DFT results

PET-MAD-S 1.6 (machine-learned potential) predicts that Cd4SnSe5 [I4/mmm, #139] (+2% strain along [110], no Poisson relaxation) has a lowest optical phonon at the zone centre (negative if imaginary) of 29.57 cm⁻¹.
DFT (r2SCAN) predicts that HfPd2Cu [P4/mmm, #123] has a volume of 15 Å³/atom.
DFT (r2SCAN) gives MnFeSi8 [Cmmm, #65] (remark: doubtful) a volume of 14 Å³/atom.
DFT (LDA) gives AgHg2AlSe4 [I-42m, #121] a volume of 26 Å³/atom.
DFT (r2SCAN) gives LaOsSi3 [I4mm, #107] a volume of 18 Å³/atom.
HISS predicts that VTiSiC3 [P3m1, #156] has a lowest optical phonon at the zone centre (negative if imaginary) of 118.6 cm⁻¹.
DFT-PBEsol gives Ti3Cu2 [I4/mmm, #139] (at p = 4 GPa) a calculated band gap of 0.0 eV.
RPA@r²SCAN gives silicon monotelluride (SiTe) [F-43m, #216] an energy relative to the Cmc21 structure of 760.0 meV/atom.
DFT (r2SCAN) gives Cs4AuI2Cl [P2/m, #10] a formation energy of -1.6 eV/atom.
DFT-PBEsol gives CoAl5 [P4/mmm, #123] a resistivity times mean free path, ρλ (in the basal plane) of 8.702 10⁻¹⁶ Ω m², a resistivity times mean free path, ρλ (along c) of 12.38 10⁻¹⁶ Ω m², a Poisson's ratio (Hill average) of 0.287, a longitudinal speed of sound in a polycrystal of 6.813 km/s, a transverse speed of sound in a polycrystal of 3.725 km/s and an elastic Debye temperature of 506.3 K.
hybrid DFT (HSE06) gives BaZrWO6 [P312, #149] an elastic Debye temperature of 331.4 K.
BEEF-vdW gives RbAlF4 [P4/mmm] (remark: without LO-TO splitting) a highest zone-center phonon frequency of 641 cm-1.